compound; system; functional; remark; avg. bond length (stretching bonds) [angstrom]; interatomic force constant along the bond axis, from the Cartesian Hessian [eV/Å²]; proportion of the band due to the named motion [%]
SiO₂(101) (α-cristobalite, 4.9 single silanols/nm²); "band of the antisymmetric N-C stretch of CH3 bonded to N (mixed with the rock of CH3 bonded to N; the lower in wavenumber of 2 such; one mode per cell) at the reacting site after the step O-HfCl3* + Me2NNH2 → O-HfCl2(NHNMe2)* + HCl (earlier: HfCl4 binds at O-H and loses Cl as HCl), 1.6 nm² cell"; r²SCAN+rVV10; the product may have lower forms; 1.469; 17.7; 49